crystal & system & method & remark & result \\
\hline
amorphous Si3N4 with 4.3 NH2 and 4.3 NH per nm² & reaction [C6H5S]* + HfCl4 → Cl* + [C6H5S]HfCl3 at a full inhibitor layer of benzenethiol (bound by PhSH + NH2* → C6H5S* + NH3; 3.4 per nm²), 1.16 nm² cell & HSE06-D3(BJ)//r2SCAN+rVV10 & not checked against measurements; its edge-sharing tetrahedra may be unusually reactive; one patch of a glass that a learned potential made; the slab has a lower form & E$_{TS}$ relative to the separated reactants 1.60 eV; surface reaction barrier starting from the adsorbed state 2.17 eV; ΔE$_r$ for forming the adsorbed products from the non-interacting reactants 0.17 eV; ΔE$_r$ for non-interacting reactants going to non-interacting products 0.70 eV \\
amorphous SiO$_2$ with 4.1 OH/nm² & reaction [C4H10O2Si]H* + HfCp(NMe2)3 → [C4H10O2Si]Hf(C5H5)(NMe2)2* + HNMe2 (HfCp(NMe2)3 = (cyclopentadienyl)tris(dimethylamido)hafnium) at a full inhibitor layer of butyltrihydroxysilane (bound by Si(nBu)(OH)3 + H* → SiC4H11O2* + H2O; 2.8 per nm²), 1.45 nm² cell & r2SCAN+rVV10 & not checked against measurements; from a constrained structure, not a true saddle; one patch of a glass that a learned potential made; the slab has a lower form; the true top may be higher & E$_{TS}$ relative to the separated reactants -0.43 eV; surface reaction barrier starting from the adsorbed state 0.56 eV \\
amorphous HfO2 with 6.7 OH per nm² & reaction Hf(NMe2)4 → HfC8H24N4(H)* (in which the surface's O-H bond parts, with what it took from the surface in brackets; Hf(NMe2)4 = tetrakis(dimethylamido)hafnium) at a full inhibitor layer of butylamine (bound by BuNH2 + OH* → C4H10N* + H2O; 4.2 per nm²), less one molecule per cell,, 1.19 nm² cell & HSE06-D3(BJ)//r2SCAN+rVV10 & not checked against measurements; one patch of a glass that a learned potential made; the top may be a constrained point on the way into the layer & E$_{TS}$ relative to the separated reactants -0.14 eV; change in transition-state energy due to the inhibitor (inhibited − uninhibited, most favorable site on each) 2.34 eV \\
bare tungsten(110) & reaction Hf(OtBu)4 → Hf(OtBu)3* + OtBu* (Hf(OtBu)4 = tetrakis(tert-butoxo)hafnium) at a full inhibitor layer of butylphosphonic acid (bound by BuPO3H2 → PC4H10O3* + ½ H2; 5.4 per nm²), 1.48 nm² cell & r2SCAN+rVV10 & not checked against measurements; a structure isn't fully relaxed; a surface atom is drawn up, over an unknown barrier; the top may be a constrained point on the way into the layer & E$_{TS}$ relative to the separated reactants 9.22 eV; change in transition-state energy due to the inhibitor (inhibited − uninhibited, most favorable site on each) 12.12 eV \\
hydroxylated monoclinic ZrO2(-111), with 4.5 bridging OH per nm² & reaction O-H* + Mo(NtBu)2(NMe2)2 → O-Mo(NtBu)2(NMe2)* + HNMe2 (Mo(NtBu)2(NMe2)2 = bis(tert-butylimido)bis(dimethylamido)molybdenum), 1.33 nm² cell & optB88-vdW//r2SCAN+rVV10 & r2SCAN+rVV10 missed its lab check on barriers; a lower path may exist & E$_{TS}$ relative to the separated reactants -1.55 eV \\
bare Ru(0001) & reaction HfCp(NMe2)3 → C11H22HfN3* + H* (by C-H scission; HfCp(NMe2)3 = (cyclopentadienyl)tris(dimethylamido)hafnium) at a full inhibitor layer of iodoethane (bound by EtI → C2H4* + I* + ½ H2; 2.5 per nm²), less one molecule per cell,, 1.57 nm² cell & optB88-vdW//r2SCAN+rVV10 & not checked against measurements & E$_{TS}$ relative to the separated reactants -0.90 eV; surface reaction barrier starting from the adsorbed state 0.89 eV; change in transition-state energy due to the inhibitor (inhibited − uninhibited, most favorable site on each) 1.28 eV; ΔE$_r$ for forming the adsorbed products from the non-interacting reactants -1.49 eV \\
(0001) surface of wurtzite CoO bearing 5.7 bridging OH groups per square nanometre, representing cobalt native oxide & reaction [C5H7O2]* + Hf(NMe2)4 → NMe2* + [C5H7O2]Hf(NMe2)3* (Hf(NMe2)4 = tetrakis(dimethylamido)hafnium) at a full inhibitor layer of acetylacetone (enol) (bound by Hacac + OH* → C5H7O2* + H2O; 2.8 per nm²), 1.40 nm² cell & rev-vdW-DF2//r2SCAN+rVV10 & not checked against measurements; a higher saddle may lie on the way; an unconfirmed saddle; other bonds change too; this method nearly closes the oxide's gap & E$_{TS}$ relative to the separated reactants 2.71 eV; surface reaction barrier starting from the adsorbed state 3.34 eV \\
bare molybdenum(110) & reaction [C6H17N2Si]* + Ru(EtCp)2 → EtCp* + [C6H17N2Si]Ru(EtCp)* (Ru(EtCp)2 = bis(ethylcyclopentadienyl)ruthenium) at a full inhibitor layer of bis(dimethylamino)dimethylsilane (bound by SiMe2(NMe2)2 → SiC6H17N2* + ½ H2; 2.0 per nm²), 1.54 nm² cell & optB88-vdW//r2SCAN+rVV10 & not checked against measurements; from a constrained structure, not a true saddle & E$_{TS}$ relative to the separated reactants 4.38 eV; surface reaction barrier starting from the adsorbed state 5.38 eV \\
OSG network (SiCOH) of composition Si$_{27}$C$_{18}$O$_{45}$H$_{54}$ with 1.5 silicon atoms per CH3 group & reaction Si-O + HF → Si-F + H-O of one molecule with one Si-O bond, at one 1.63 Å bond picked for a low transition state, with the attacked Si bonded to 3 O and 1 C, and the leaving O to 2 Si at an angle of 134° to the bond & r2SCAN on r2SCAN+rVV10 geometries & barely checked against measurements; the glass is a bond-switching model; probably about 0.2 eV too low, to judge by coupled cluster on molecules; the highest of 2 saddles & barrier height ΔE‡ relative to the infinitely separated molecule and glass 0.69 eV; activation barrier ΔE‡ referenced to the molecule's most stable precursor state at the bond 1.01 eV \\
amorphous CaMgSi2O6 & reaction Ca-O + H2O → Ca-OH + H-O of one molecule with one Ca-O bond, at one 2.45 Å bond picked for a low transition state and for a low product, with the attacked Ca bonded to 5 O, and the leaving O to 1 Si, 1 Mg and 1 Ca at angles of 98° and 137° to the bond & r2SCAN+rVV10 & barely checked against measurements; a learned potential made the glass; other bonds change too; probably about 0.2 eV too low, to judge by coupled cluster on molecules; the search is unsure in glasses with a metal & barrier height ΔE‡ relative to the infinitely separated molecule and glass -0.56 eV; activation barrier ΔE‡ referenced to the molecule's most stable precursor state at the bond 0.26 eV \\
Si$_{28}$B$_6$P$_4$O$_{75}$ model of BPSG with three B and two P for every 14 Si & reaction Si-O + NH3 → Si-NH2 + H-O of one molecule with one Si-O bond, at one 1.64 Å bond picked as typical, with the attacked Si bonded to 4 O, and the leaving O to 2 Si at an angle of 128° to the bond & r2SCAN+rVV10 & barely checked against measurements; the glass is a bond-switching model; probably about 0.2 eV too low, to judge by coupled cluster on molecules & barrier height ΔE‡ relative to the infinitely separated molecule and glass 1.70 eV \\
amorphous MoO$_3$ with 4.1 × 10¹⁴ OH/cm² (model of Mo native oxide) & reaction O-H* + Hf(NMe2)4 → O-Hf(NMe2)3* + HNMe2 (Hf(NMe2)4 = tetrakis(dimethylamido)hafnium) at a full inhibitor layer of aniline (bound by aniline + OH* → C6H6N* + H2O; 2.7 per nm²), 1.46 nm² cell & HSE06-D3(BJ)//r2SCAN+rVV10 & not checked against measurements; a structure isn't fully relaxed; from a constrained structure, not a true saddle; its electronic state is in doubt; one patch of a glass that a learned potential made & E$_{TS}$ relative to the separated reactants -0.47 eV; surface reaction barrier starting from the adsorbed state 1.50 eV \\
bare cobalt(0001) & reaction [C2H3O2]* + Hf(NMe2)4 → NMe2* + [C2H3O2]Hf(NMe2)3* (Hf(NMe2)4 = tetrakis(dimethylamido)hafnium) at a full inhibitor layer of acetic acid (bound by AcOH → C2H3O2* + ½ H2; 6.8 per nm²), less one molecule per cell,, 1.47 nm² cell & rev-vdW-DF2//r2SCAN+rVV10 & not checked against measurements; from a constrained structure, not a true saddle; the true top may be higher & E$_{TS}$ relative to the separated reactants 1.44 eV; surface reaction barrier starting from the adsorbed state 2.17 eV \\
pristine (100) surface of TiN & reaction [C6H5N]H* + HfCl4 → [C6H5N]HfCl3* + HCl at a full inhibitor layer of aniline (bound by aniline → C6H6N* + ½ H2; 4.5 per nm²), less one molecule per cell,, 1.78 nm² cell & r2SCAN+rVV10 & not checked against measurements; from a constrained structure, not a true saddle; the products lie above the transition state & E$_{TS}$ relative to the separated reactants 0.43 eV \\
bare copper(111) & reaction [C5H9O2]* + HfCp(NMe2)3 → NMe2* + [C5H9O2]Hf(C5H5)(NMe2)2* (HfCp(NMe2)3 = (cyclopentadienyl)tris(dimethylamido)hafnium) at a full inhibitor layer of pivalic acid (bound by tBuCOOH → C5H9O2* + ½ H2; 3.4 per nm²), 1.48 nm² cell & optB88-vdW//r2SCAN+rVV10 & not checked against measurements; a higher saddle may lie on the way; a surface atom is drawn up, over an unknown barrier; an unconfirmed saddle & E$_{TS}$ relative to the separated reactants 1.46 eV; surface reaction barrier starting from the adsorbed state 2.30 eV \\
amorphous Al$_2$O$_3$ with 7.2 OH/nm² & reaction O-[C4H12NSi]* + AlMe3 → O-AlMe2* + [C4H12NSi]Me (AlMe3 = trimethylaluminium) at a full inhibitor layer of bis(dimethylamino)dimethylsilane (bound by SiMe2(NMe2)2 + H* → SiC4H12N* + C2H7N; 1.8 per nm²), less one molecule per cell,, 1.11 nm² cell & HSE06-D3(BJ)//r2SCAN+rVV10 & not checked against measurements; from a constrained structure, not a true saddle; one patch of a glass that a learned potential made; other bonds change too; the slab has a lower form & E$_{TS}$ relative to the separated reactants -0.42 eV; surface reaction barrier starting from the adsorbed state 1.42 eV \\
a-SiO$_2$ with OH:Si = 1:6 (Si$_{36}$O$_{75}$H$_6$ cell) & reaction Si-OH + H2O → Si-OH + H2O of one molecule with one Si-OH bond, at one 1.61 Å bond picked as typical, with the attacked Si bonded to 4 O, and the leaving O to 1 H and 1 Si at an angle of 127° to the bond & rev-vdW-DF2 on r2SCAN+rVV10 geometries & barely checked against measurements; the glass is a bond-switching model; probably about 0.2 eV too low, to judge by coupled cluster on molecules & barrier height ΔE‡ relative to the infinitely separated molecule and glass 0.94 eV; activation barrier ΔE‡ referenced to the molecule's most stable precursor state at the bond 1.42 eV \\
amorphous SiOCN with 11% H (modelled as Si40O40N18C10H14) & reaction Si-N + H2 → Si-H + H-N of one molecule with one Si-N bond, at one 1.74 Å bond picked for a low transition state, with the attacked Si bonded to 1 O, 1 N and 2 C, and the leaving N to 1 H and 2 Si at angles of 113° and 121° to the bond & r2SCAN+rVV10 & barely checked against measurements; the glass is a bond-switching model; probably about 0.2 eV too low, to judge by coupled cluster on molecules; the highest of 2 saddles & barrier height ΔE‡ relative to the infinitely separated molecule and glass 1.77 eV; activation barrier ΔE‡ referenced to the molecule's most stable precursor state at the bond 1.89 eV \\
HfAl$_2$O$_5$ (amorphous) & reaction Al-O + NH3 → Al-NH2 + H-O of one molecule with one Al-O bond, at one 1.79 Å bond picked as typical, with the attacked Al bonded to 4 O, and the leaving O to 1 Al and 2 Hf at angles of 120° and 128° to the bond & rev-vdW-DF2 on r2SCAN+rVV10 geometries & barely checked against measurements; a learned potential made the glass; other bonds change too; probably about 0.2 eV too low, to judge by coupled cluster on molecules; the search is unsure in glasses with a metal; the attacked bond doesn't fully break; a higher saddle may lie on the way & barrier height ΔE‡ relative to the infinitely separated molecule and glass 2.93 eV \\
TiO$_2$ (amorphous) & reaction Ti-O + H2O → Ti-OH + H-O of one molecule with one Ti-O bond, at one 1.92 Å bond picked as typical, with the attacked Ti bonded to 6 O, and the leaving O to 3 Ti at angles of 97° and 155° to the bond & rev-vdW-DF2 on r2SCAN+rVV10 geometries & barely checked against measurements; a learned potential made the glass; other bonds change too; probably about 0.2 eV too low, to judge by coupled cluster on molecules; the search is unsure in glasses with a metal; the attacked bond doesn't fully break; a higher saddle may lie on the way & barrier height ΔE‡ relative to the infinitely separated molecule and glass 1.12 eV; activation barrier ΔE‡ referenced to the molecule's most stable precursor state at the bond 0.64 eV \\